ilmenite CdSnO3, neutral Cd_Sn, simulation box of 40 atoms by AM05 → total spin moment m_s of the cell 1.999 μ_B, highest spin moment of any atom 0.210 μ_B
SrMg2ScAu4 (R-3m) by LDA → electronic density of states near the Fermi level (within about 0.4 eV) 0.536 states/eV per atom
PrCo2Si2 (I4/mmm) by PBEsol → magnetization M 0.38 μB/atom
ordered AgCl0.5Br0.5 (100) (Fmm2), 16.8 Å thick film by PBEsol → conduction band minimum below the vacuum level 4.73 eV
Ca2Pd2Ag (100) (Immm), 4.5 Å thick film by MACE-MPA-0 (machine-learned potential) → γ_surf 0.79 J m-2
Y6CoCu5 (C2/m), Ni_Cu (site 2 of 3), 1 of 10 replaced by PBEsol → electronic density of states near the Fermi level (within about 0.4 eV) 0.719 states/eV per atom
MgBiS2Br (100) (C2/m), 12.6 Å thick film by PBEsol → γ_surf 0.44 J m-2
RuCu2O5 (C2/m), neutral Va_O (1-fold site), simulation box of 32 atoms by r²SCAN+D3(BJ) → electronic density of states near the Fermi level (within about 0.4 eV) 0.534 states/eV per atom
Ca3Cu4 (R-3), Au substituting for Cu (site 1 of 3), 1 in 16 by PBEsol → substitution energy E_sub -1.40 eV
GaSn2Sb (110) (I-42d), 9.0 Å thick film by PBEsol → γ_surf 0.61 J m-2
ScInSnF6 (P3), free-standing 2D crystal, 1L by r²SCAN+rVV10 (remark: doubtful) → conduction band minimum below the vacuum level 3.10 eV
BaMgAg (P4/nmm), (100) surface, 11.7 Å film by HSE12s → workfunction 2.77 eV